Relaxed structures from a DFT study of these cases:
- C on O's site with added H near the interface of amorphous HfO2 on amorphous InGaZnO4
- C on O's site near the interface of amorphous HfO2 on amorphous InGaZnO4

They can include metastable forms and reference structures, such as a clean host or a free molecule. Learned potentials proposed many of the starting structures, and made any amorphous part.

A periodic cell (CGa20Hf40In20O159Zn20, charge +3, net moment 1 μB), relaxed in r2SCAN:
260
Lattice="11 0 0 0 11 0 0 0 26.3517" pbc="T T T"
O 7.865 0.957 0.023
Zn 7.215 5.124 -0.003
O 6.089 8.308 0.182
O 4.435 5.662 0.406
O 5.248 10.997 0.404
O 0.128 7.155 0.746
O 3.443 8.216 0.722
Ga 1.232 4.163 0.832
In 9.477 2.355 0.87
Zn 5.25 1.962 1.044
C 10.505 6.319 1.198
O 7.64 9.741 1.638
O 0.816 9.922 1.636
O 0.726 2.573 1.753
Zn 7.059 7.567 1.769
In 9.711 9.562 1.835
In 1.888 0.827 1.875
O 7.259 5.507 1.882
In 4.788 9.571 1.868
Zn 7.325 0.642 2.058
In 3.616 6.527 2.111
O 3.663 2.02 2.248
O 6.709 2.522 2.235
O 1.935 5.135 2.152
O 8.9 7.529 2.493
O 9.262 0.947 2.696
O 9.365 3.736 2.696
Zn 6.127 4.222 2.929
Ga 8.932 5.573 2.881
O 5.284 7.746 2.873
Zn 3.11 3.644 3.03
O 3.087 10.358 2.957
O 1.927 7.523 3.062
O 5.826 10.926 3.248
Ga 1.542 9.259 3.495
O 4.465 4.97 3.563
In 0.176 3.084 3.729
Zn 4.172 0.868 3.873
Zn 8.165 2.5 3.858
O 10.498 9.378 3.882
Ga 1.33 5.996 3.999
O 1.064 1.048 4.095
O 10.488 5.983 4.056
O 1.767 4.138 4.494
O 7.806 5.998 4.545
In 10.104 0.326 4.7
In 9.277 7.75 4.667
In 5.877 7.234 4.776
Ga 6.716 10.412 4.781
O 6.739 3.327 4.936
O 7.343 8.729 4.975
O 8.044 0.628 5.321
O 9.957 2.617 5.31
O 2.665 6.37 5.322
O 3.631 2.154 5.351
O 1.94 9.364 5.354
In 3.609 4.505 5.708
O 5.35 0.068 5.835
Ga 7.249 4.814 5.88
Zn 5.447 2.119 6.007
In 1.944 0.68 6.074
O 5.577 5.662 6.188
Ga 2.781 7.947 6.216
O 4.637 8.306 6.469
O 10.954 10.811 6.558
O 9.855 7.66 6.656
Ga 10.584 3.177 6.979
Zn 0.322 8.901 7.006
Ga 7.907 1.052 7.164
Ga 4.737 10.053 7.237
O 8.263 4.912 7.409
O 0.021 4.886 7.461
O 0.973 2.027 7.591
O 6.485 2.16 7.613
O 3.015 10.614 7.609
O 3.178 4.476 7.718
Ga 9.658 6.164 7.678
Zn 5.476 6.933 7.719
O 1.806 7.639 7.74
O 9.213 2.261 7.887
O 8.553 10.654 8.141
Zn 1.701 5.709 8.157
In 10.459 0.53 8.589
O 7.154 7.27 8.621
O 5.795 10.391 8.649
O 0.489 9.637 8.942
In 7.707 3.489 8.957
Zn 2.05 2.339 9.133
In 7.52 9.205 9.183
Ga 2.333 9.958 9.242
Zn 5.481 1.266 9.341
O 4.48 6.434 9.263
Ga 4.151 4.513 9.371
O 10.182 6.72 9.412
O 3.967 2.619 9.53
O 6.056 4.483 10.042
O 3.632 8.899 9.983
O 2.11 0.465 10.23
O 2.382 5.403 10.178
Ga 10.823 8.386 10.152
O 7.104 1.923 10.253
O 10.05 1.075 10.549
In 6.314 6.62 10.531
Ga 3.116 7.147 10.548
O 8.893 3.998 10.641
O 9.188 9.115 10.636
Ga 9.588 5.695 10.842
O 1.377 2.741 10.946
O 6.437 8.803 11.016
O 1.365 7.936 11.08
O 5.028 0.553 11.183
Ga 4.833 9.754 11.175
In 8.224 0.585 11.347
In 3.406 1.79 11.523
Zn 0.658 0.618 11.589
O 8.137 6.472 11.644
Zn 6.766 3.338 11.702
Ga 1.716 4.38 11.679
O 10.96 5.135 11.925
O 4.546 6.749 11.883
O 3.562 3.884 12.076
In 9.816 3.163 12.405
In 8.554 8.457 12.581
O 0.257 9.952 12.577
O 4.167 9.341 12.831
O 7.895 2.135 12.885
Ga 4.488 5.202 12.857
Ga 1.035 8.323 12.967
O 8.067 10.501 13.077
O 6.224 4.536 13.167
O 2.659 0.997 13.303
O 10.785 1.569 13.255
O 10.37 7.453 13.333
O 1.984 6.681 13.432
Zn 5.486 8.174 13.486
O 1.257 3.928 13.589
Zn 7.785 5.799 13.717
O 7.203 7.623 13.883
O 9.375 4.557 14.005
Zn 10.261 10.726 13.973
Hf 0.206 5.694 14.104
Zn 3.237 10.309 14.162
Hf 1.445 2.122 14.437
Hf 7.455 0.973 14.637
O 4.249 5.486 14.687
O 1.831 8.84 14.743
O 5.686 2.255 15.038
Hf 2.978 7.095 15.235
O 4.705 8.169 15.324
Hf 5.693 4.236 15.352
O 9 10.897 15.444
O 0.693 0.315 15.559
O 6.094 10.822 15.687
O 8.463 2.366 15.761
O 2.902 2.603 15.822
O 7.341 5.247 15.761
O 1.641 5.625 15.82
O 0.139 2.808 15.939
O 10.196 6.018 15.906
O 3.367 10.7 16.072
Hf 9.195 4.268 16.207
Hf 4.524 1.261 16.462
Hf 10.047 1.173 16.621
Hf 5.85 9.046 16.704
Hf 1.334 9.717 16.696
O 7.55 8.095 16.905
O 2.427 7.826 17.112
O 10.818 8.27 17.141
O 5.361 4.245 17.283
Hf 1.763 3.342 17.433
Hf 0.599 6.406 17.41
O 10.871 4.335 17.671
O 5.124 7.384 17.889
O 10.463 10.603 17.894
O 5.858 1.433 17.982
O 8.313 4.621 18.025
Hf 6.797 6.119 18.058
Hf 9.059 8.791 18.117
O 3.486 2.261 18.223
O 9.383 2.025 18.367
O 2.252 10.207 18.372
O 2.116 5.131 18.522
O 5.132 9.892 18.495
O 1.061 1.92 18.596
O 7.982 10.434 18.596
Hf 5.255 3.174 19.042
Hf 3.631 8.448 18.951
O 8.127 7.209 19.158
Hf 9.791 3.882 19.342
O 10.58 6.129 19.323
Hf 2.568 0.852 19.603
O 5.88 5.244 19.625
O 1.747 7.728 19.612
Hf 6.318 0.226 19.699
Hf 9.643 0.459 19.68
O 10.01 8.873 20.046
O 6.878 2.445 20.087
O 4.562 1.246 20.326
Hf 1.363 5.731 20.306
O 2.996 9.898 20.599
O 0.451 0.159 20.672
O 4.168 3.784 20.677
O 0.474 3.982 20.683
O 8.736 4.902 20.747
O 4.321 7.567 20.667
O 9.592 2.274 20.877
Hf 9.236 6.956 20.918
Hf 0.962 9.064 20.895
O 8.123 0.088 20.989
O 2.282 1.969 21.331
Hf 4.705 5.607 21.391
O 5.89 9.998 21.418
Hf 7.563 3.49 21.652
O 0.255 7.096 21.679
Hf 0.394 2.257 21.842
O 7.665 7.989 21.786
O 2.606 5.838 21.89
Hf 4.151 2.292 22.214
O 6.54 5.213 22.198
Hf 4.145 9.247 22.233
Hf 7.641 9.916 22.527
O 2.13 8.655 22.575
O 6.213 2.321 22.812
O 4.044 0.197 22.853
O 9.046 6.269 22.995
O 9.761 9.256 23.038
O 4.265 4.261 23.115
Hf 1.673 6.874 23.338
O 5.156 7.602 23.255
O 0.702 0.871 23.441
O 8.595 3.289 23.369
Hf 7.074 6.734 23.444
O 0.376 3.438 23.528
O 8.631 0.471 23.8
O 3.236 2.137 24.144
O 7.614 8.587 24.32
O 0.109 6.248 24.437
Hf 10.378 10.745 24.418
O 6.268 10.988 24.369
Hf 9.728 4.626 24.468
Hf 9.738 7.82 24.548
Hf 7.341 1.999 24.572
O 3.05 6.284 24.65
O 3.794 9.334 24.727
Hf 4.231 0.355 24.848
O 0.571 8.897 24.8
Hf 1.286 2.236 24.943
O 5.955 5.727 24.9
Hf 4.215 4.285 25.083
O 8.626 6.231 25.39
Hf 4.586 7.393 25.393
O 5.477 2.658 25.554
O 8.288 3.524 25.795
O 10.741 1.173 25.862
Hf 7.242 9.952 25.916
O 2.491 3.619 25.996
O 10.838 3.888 26.045
O 9.348 9.443 25.955
O 2.417 0.492 26.077
In 1.973 9.371 26.197

A periodic cell (CGa20Hf40In20O159Zn20, charge +3, net moment 1 μB), relaxed in r2SCAN:
260
Lattice="11 0 0 0 11 0 0 0 26.3517" pbc="T T T"
O 7.867 0.948 0.022
Zn 7.194 5.129 0.013
O 6.083 8.304 0.204
O 4.409 5.643 0.406
C 0.628 6.316 0.378
O 5.263 10.971 0.407
O 0.12 7.271 0.72
O 3.423 8.195 0.718
Ga 1.205 4.248 0.819
In 9.472 2.351 0.863
Zn 5.257 1.928 1.07
O 7.712 9.725 1.643
O 0.834 9.91 1.609
O 0.748 2.595 1.735
Zn 7.058 7.55 1.779
In 9.765 9.378 1.775
In 1.881 0.831 1.889
O 7.214 5.495 1.897
In 4.774 9.544 1.863
Zn 7.366 0.617 2.075
In 3.622 6.488 2.138
O 6.72 2.51 2.22
O 3.677 1.985 2.277
O 1.978 5.05 2.258
O 8.925 7.451 2.452
O 9.41 3.811 2.624
O 9.235 1.082 2.759
Zn 6.108 4.185 2.931
Ga 8.892 5.58 2.917
O 5.275 7.726 2.879
O 1.909 7.494 3.041
O 3.087 10.337 2.959
Zn 3.107 3.584 3.106
O 5.851 10.889 3.229
Ga 1.551 9.233 3.48
O 4.473 4.939 3.596
In 0.177 3.091 3.703
Zn 8.195 2.528 3.837
O 10.49 9.367 3.845
Zn 4.191 0.819 3.887
Ga 1.331 5.965 4.012
O 1.063 1.043 4.08
O 10.49 5.975 4.071
O 1.738 4.106 4.587
O 7.806 5.987 4.557
In 10.098 0.319 4.673
In 9.291 7.74 4.663
In 5.864 7.206 4.782
Ga 6.726 10.383 4.775
O 6.768 3.309 4.931
O 7.343 8.694 4.957
O 8.052 0.574 5.348
O 3.645 2.15 5.346
O 9.949 2.633 5.286
O 2.698 6.368 5.298
O 1.924 9.341 5.345
In 3.603 4.493 5.734
O 5.33 0.048 5.794
Ga 7.253 4.796 5.889
Zn 5.466 2.104 5.99
In 1.938 0.685 6.061
O 5.582 5.641 6.205
Ga 2.78 7.935 6.212
O 4.637 8.294 6.468
O 10.952 10.816 6.54
O 9.851 7.667 6.66
Ga 10.588 3.183 6.954
Zn 0.325 8.906 6.995
Ga 7.92 1.036 7.171
Ga 4.735 10.048 7.218
O 8.265 4.911 7.415
O 0.017 4.886 7.468
O 0.976 2.031 7.579
O 6.493 2.148 7.605
O 3.014 10.609 7.593
O 3.168 4.47 7.741
Ga 9.659 6.167 7.678
Zn 5.481 6.929 7.724
O 1.804 7.629 7.733
O 9.223 2.261 7.874
Zn 1.692 5.706 8.173
O 8.569 10.66 8.176
In 10.476 0.542 8.587
O 7.159 7.267 8.626
O 5.808 10.393 8.616
O 0.494 9.639 8.933
In 7.718 3.48 8.955
Zn 2.06 2.357 9.117
In 7.523 9.203 9.183
Ga 2.338 9.962 9.234
Zn 5.488 1.259 9.331
O 4.484 6.432 9.27
Ga 4.157 4.513 9.383
O 10.186 6.723 9.413
O 3.978 2.617 9.528
O 6.063 4.481 10.045
O 3.634 8.902 9.98
Ga 10.827 8.392 10.148
O 2.109 0.47 10.219
O 2.381 5.412 10.185
O 7.108 1.919 10.252
O 10.058 1.085 10.549
In 6.318 6.619 10.535
O 8.896 4 10.64
Ga 3.118 7.153 10.551
O 9.194 9.117 10.643
Ga 9.592 5.697 10.841
O 1.387 2.745 10.937
O 6.438 8.807 11.014
O 1.367 7.944 11.082
O 5.027 0.549 11.171
Ga 4.832 9.752 11.181
In 8.234 0.582 11.343
In 3.407 1.79 11.514
Zn 0.664 0.622 11.587
O 8.141 6.473 11.647
Zn 6.764 3.336 11.7
Ga 1.718 4.381 11.679
O 10.961 5.135 11.928
O 4.549 6.755 11.887
O 3.571 3.889 12.065
In 9.812 3.165 12.404
In 8.558 8.459 12.584
O 0.268 9.963 12.585
O 4.168 9.345 12.838
O 7.894 2.135 12.884
Ga 4.488 5.206 12.858
Ga 1.037 8.329 12.97
O 8.081 10.505 13.08
O 6.223 4.537 13.169
O 2.665 1.004 13.302
O 10.789 1.577 13.255
O 10.373 7.458 13.335
O 1.985 6.689 13.439
Zn 5.485 8.175 13.493
O 1.269 3.935 13.589
Zn 7.785 5.8 13.713
O 7.204 7.624 13.882
O 9.377 4.56 14.007
Zn 10.259 10.735 13.972
Hf 0.208 5.697 14.104
Zn 3.235 10.315 14.167
Hf 1.449 2.127 14.436
Hf 7.459 0.98 14.641
O 4.247 5.491 14.688
O 1.832 8.846 14.752
O 5.689 2.262 15.044
Hf 2.976 7.1 15.242
O 4.704 8.172 15.332
Hf 5.692 4.242 15.353
O 9.005 10.908 15.45
O 0.697 0.324 15.567
O 6.096 10.829 15.691
O 8.466 2.374 15.764
O 2.905 2.609 15.824
O 7.341 5.252 15.759
O 1.641 5.626 15.827
O 0.143 2.819 15.937
O 10.196 6.025 15.906
O 3.371 10.702 16.079
Hf 9.191 4.278 16.208
Hf 4.523 1.269 16.464
Hf 10.052 1.184 16.627
Hf 5.841 9.057 16.712
Hf 1.331 9.721 16.701
O 7.541 8.105 16.91
O 2.421 7.831 17.12
O 10.812 8.278 17.146
O 5.361 4.26 17.287
Hf 1.759 3.352 17.43
Hf 0.594 6.413 17.413
O 10.865 4.343 17.674
O 5.116 7.396 17.9
O 10.453 10.611 17.901
O 5.85 1.443 17.988
O 8.308 4.633 18.027
Hf 6.789 6.128 18.064
Hf 9.052 8.801 18.121
O 3.48 2.275 18.227
O 9.377 2.034 18.371
O 2.244 10.21 18.382
O 2.109 5.139 18.528
O 5.123 9.903 18.506
O 1.055 1.921 18.582
O 7.971 10.441 18.604
Hf 5.244 3.187 19.045
Hf 3.625 8.458 18.965
O 8.12 7.219 19.163
Hf 9.783 3.891 19.346
O 10.575 6.138 19.33
Hf 2.559 0.862 19.605
O 5.874 5.255 19.632
O 1.74 7.737 19.625
Hf 6.306 0.236 19.706
Hf 9.629 0.469 19.685
O 6.867 2.454 20.088
O 10.002 8.878 20.052
O 4.551 1.26 20.332
Hf 1.355 5.736 20.31
O 2.987 9.914 20.615
O 0.437 0.168 20.676
O 4.153 3.803 20.677
O 0.467 3.988 20.686
O 4.314 7.581 20.68
O 8.727 4.91 20.752
O 9.581 2.284 20.881
Hf 9.224 6.966 20.923
Hf 0.953 9.077 20.899
O 8.107 0.095 20.995
O 2.268 1.98 21.33
Hf 4.698 5.625 21.397
O 5.874 10.009 21.432
Hf 7.554 3.494 21.652
O 0.242 7.101 21.696
O 7.648 7.99 21.793
Hf 0.381 2.266 21.852
O 2.596 5.856 21.897
Hf 4.131 2.316 22.213
O 6.534 5.216 22.203
Hf 4.134 9.269 22.259
Hf 7.626 9.92 22.534
O 2.122 8.667 22.582
O 6.197 2.332 22.816
O 4.034 0.227 22.872
O 9.043 6.278 23.002
O 9.748 9.251 23.031
O 4.254 4.283 23.117
Hf 1.657 6.889 23.338
O 5.143 7.601 23.264
O 0.697 0.88 23.45
O 8.588 3.276 23.364
O 0.357 3.447 23.532
Hf 7.059 6.729 23.454
O 8.637 0.478 23.792
O 3.215 2.182 24.145
O 7.597 8.586 24.325
Hf 10.376 10.74 24.411
O 6.279 10.985 24.362
Hf 9.693 4.6 24.479
O 0.103 6.23 24.488
Hf 9.711 7.82 24.536
Hf 7.333 1.985 24.567
O 3.02 6.307 24.662
O 3.808 9.36 24.731
O 0.573 8.871 24.795
Hf 4.251 0.418 24.858
O 5.933 5.72 24.908
Hf 1.258 2.246 24.971
Hf 4.191 4.261 25.084
O 8.604 6.222 25.384
Hf 4.575 7.385 25.403
O 5.425 2.581 25.545
O 8.238 3.522 25.787
O 10.742 1.126 25.879
O 9.343 9.422 25.93
Hf 7.234 9.946 25.93
O 2.451 3.66 25.988
O 10.79 3.797 26.034
O 2.438 0.529 26.079
In 2.011 9.415 26.153

A periodic cell (CGa20Hf40In20O159Zn20, charge +2), relaxed in r2SCAN:
260
Lattice="11 0 0 0 11 0 0 0 26.3517" pbc="T T T"
O 7.812 0.897 0.015
Zn 7.202 5.047 0.003
Ga 1.995 5.542 0.162
O 6.025 8.26 0.178
O 10.487 7.373 0.265
O 5.264 10.932 0.392
O 4.013 5.702 0.46
C 0.374 6.691 0.772
O 3.372 8.202 0.76
In 9.65 2.391 0.958
Zn 5.244 1.855 1.07
O 7.641 9.632 1.636
O 0.773 9.925 1.571
In 9.729 9.413 1.744
In 1.79 0.871 1.847
Zn 7.046 7.552 1.76
In 4.791 9.5 1.843
O 7.081 5.462 1.868
Zn 7.369 0.542 2.046
O 0.61 2.535 1.996
O 3.63 1.999 2.165
O 1.974 5.195 2.163
O 6.657 2.359 2.303
In 3.646 6.542 2.525
O 8.879 7.387 2.516
O 9.235 0.909 2.652
O 9.191 3.736 2.706
Ga 0.659 6.499 2.708
O 3.143 10.342 2.806
Zn 2.924 3.609 2.863
Zn 6.11 4.046 2.927
Ga 8.695 5.517 2.908
O 5.37 7.731 2.889
O 1.891 7.725 3.201
O 5.827 10.819 3.352
O 4.483 4.736 3.523
Ga 1.545 9.513 3.576
Zn 4.151 0.83 3.715
In 0.17 3.668 3.707
O 10.413 9.302 3.846
Zn 8.169 2.375 3.856
O 10.475 5.764 3.902
O 1.212 0.46 4.026
In 10.188 0.367 4.572
O 2.012 3.803 4.624
O 7.79 5.944 4.586
In 9.218 7.726 4.657
Ga 6.817 10.373 4.813
O 3.67 6.733 4.922
In 5.814 7.215 4.874
O 6.769 3.237 4.998
O 7.333 8.655 5.014
O 8.161 0.638 5.222
O 10.215 2.558 5.184
O 3.734 1.625 5.398
O 2.073 9.357 5.439
In 3.634 4.695 5.559
Ga 7.281 4.734 5.92
In 2.01 0.544 6.079
Zn 5.419 2.086 6.07
Ga 2.999 7.932 6.119
O 5.962 0.039 6.315
O 5.687 5.6 6.301
O 10.964 10.705 6.477
O 9.948 7.535 6.574
O 4.782 8.394 6.675
Ga 10.667 3.015 6.919
Zn 0.457 8.782 6.852
Ga 7.751 0.939 7.084
O 0.097 4.722 7.447
O 8.353 4.862 7.409
O 1.86 7.371 7.423
Ga 4.876 10.079 7.461
O 1.018 1.876 7.603
O 3.327 4.466 7.59
Ga 9.793 6.051 7.612
O 9.209 2.139 7.749
O 6.483 2.221 7.682
O 3.137 10.641 7.698
Zn 5.56 6.902 7.774
Zn 1.765 5.553 8.127
O 8.473 10.556 8.058
In 10.408 0.369 8.439
O 7.202 7.244 8.709
O 0.603 9.508 8.84
In 7.83 3.416 8.935
O 5.751 10.369 9.026
Zn 2.036 2.226 9.17
Ga 4.228 4.481 9.292
O 4.521 6.386 9.291
In 7.57 9.17 9.271
Ga 2.389 9.957 9.274
Zn 5.517 1.346 9.443
O 10.267 6.644 9.35
O 3.95 2.628 9.55
O 6.122 4.438 10.028
O 3.663 8.855 9.989
O 2.392 5.371 10.126
Ga 10.898 8.309 10.083
O 2.167 0.429 10.298
O 7.191 1.916 10.282
O 10.104 0.91 10.406
O 9 3.951 10.623
In 6.346 6.567 10.578
Ga 3.154 7.108 10.557
O 9.282 9.023 10.615
Ga 9.629 5.673 10.799
O 1.369 2.717 10.96
O 1.399 7.903 11.084
O 6.501 8.762 11.113
Ga 4.918 9.81 11.1
O 5.074 0.632 11.306
In 8.335 0.631 11.385
Zn 0.65 0.6 11.565
In 3.409 1.804 11.581
O 8.191 6.424 11.647
Zn 6.79 3.337 11.701
Ga 1.711 4.376 11.65
O 10.995 5.184 11.926
O 4.557 6.726 11.897
O 3.523 3.893 12.126
In 9.858 3.234 12.482
In 8.591 8.444 12.567
O 0.286 9.963 12.604
O 4.201 9.38 12.767
O 7.936 2.167 12.91
Ga 4.48 5.196 12.889
Ga 1.058 8.334 12.967
O 8.159 10.511 13.082
O 10.781 1.559 13.212
O 6.223 4.536 13.166
O 2.675 1.01 13.357
O 10.398 7.473 13.363
Zn 5.508 8.211 13.437
O 2.009 6.694 13.456
O 1.203 3.919 13.593
Zn 7.787 5.811 13.727
O 7.217 7.633 13.859
O 9.387 4.604 14.033
Zn 10.248 10.73 13.982
Hf 0.232 5.722 14.133
Zn 3.295 10.305 14.149
Hf 1.431 2.116 14.457
Hf 7.469 1.015 14.663
O 4.261 5.504 14.715
O 1.858 8.865 14.743
O 5.689 2.292 15.066
Hf 2.996 7.124 15.254
O 4.717 8.208 15.291
Hf 5.709 4.269 15.384
O 9.003 10.947 15.475
O 0.68 0.35 15.572
O 6.098 10.865 15.691
O 8.452 2.41 15.791
O 2.885 2.629 15.831
O 7.355 5.279 15.75
O 1.648 5.649 15.848
O 0.117 2.852 15.938
O 10.206 6.058 15.926
O 3.382 10.719 16.074
Hf 9.2 4.314 16.238
Hf 4.516 1.3 16.479
Hf 10.047 1.221 16.666
Hf 5.832 9.089 16.701
Hf 1.337 9.745 16.687
O 7.539 8.161 16.899
O 2.429 7.87 17.112
O 10.815 8.32 17.153
O 5.374 4.306 17.314
Hf 1.749 3.395 17.434
Hf 0.594 6.452 17.442
O 10.855 4.371 17.694
O 5.105 7.433 17.883
O 10.427 10.646 17.922
O 5.832 1.486 18.003
O 8.296 4.681 18.037
Hf 6.768 6.165 18.104
Hf 9.039 8.854 18.121
O 3.47 2.331 18.242
O 9.363 2.076 18.4
O 2.219 10.248 18.374
O 1.047 1.929 18.534
O 2.098 5.18 18.544
O 5.114 9.942 18.493
O 7.949 10.489 18.609
Hf 3.617 8.503 18.962
Hf 5.232 3.232 19.08
O 8.089 7.279 19.17
O 10.553 6.174 19.333
Hf 9.762 3.94 19.38
Hf 2.544 0.904 19.608
O 1.724 7.768 19.586
Hf 6.287 0.265 19.725
Hf 9.598 0.503 19.715
O 5.853 5.318 19.665
O 6.85 2.496 20.117
O 9.959 8.952 20.054
O 4.537 1.307 20.339
Hf 1.334 5.778 20.331
O 3.003 9.955 20.578
O 0.433 0.215 20.666
O 4.145 3.854 20.709
O 0.459 4.021 20.675
O 4.296 7.629 20.675
O 8.689 4.95 20.767
Hf 0.935 9.132 20.842
O 9.566 2.322 20.911
O 8.072 0.126 21.009
Hf 9.17 7.028 20.954
O 2.257 2.019 21.33
O 5.838 10.046 21.436
Hf 4.674 5.691 21.452
O 0.212 7.18 21.647
Hf 7.548 3.511 21.702
O 7.56 8.019 21.81
Hf 0.376 2.297 21.884
O 2.564 5.954 21.925
Hf 4.119 2.337 22.226
O 6.502 5.211 22.258
Hf 4.113 9.279 22.255
O 2.075 8.776 22.524
Hf 7.605 9.94 22.565
O 3.975 0.247 22.871
O 6.173 2.371 22.859
O 8.986 6.365 22.957
O 4.19 4.326 23.123
O 9.71 9.272 23.053
Hf 1.552 7.022 23.316
O 5.043 7.506 23.267
O 8.59 3.284 23.406
O 0.671 0.974 23.485
O 0.378 3.515 23.502
Hf 7.042 6.713 23.517
O 8.639 0.508 23.778
O 3.276 2.232 24.207
O 0.031 6.236 24.348
O 7.552 8.583 24.333
O 6.258 10.959 24.319
Hf 10.382 10.759 24.415
Hf 9.744 4.569 24.526
Hf 7.374 1.965 24.616
Hf 9.678 7.813 24.594
O 0.588 8.915 24.728
O 3.787 9.347 24.713
O 2.775 6.434 24.789
Hf 4.217 0.398 24.856
O 5.809 5.683 25.024
Hf 1.191 2.384 25.062
Hf 4.251 4.121 25.051
O 8.456 6.173 25.273
Hf 4.488 7.382 25.452
O 5.469 2.551 25.588
O 10.766 1.121 25.924
O 8.255 3.466 25.864
O 2.414 3.854 25.884
O 9.297 9.534 25.895
Hf 7.191 9.942 25.91
O 10.822 3.763 25.976
O 2.434 0.542 26.07
In 1.965 9.422 26.186
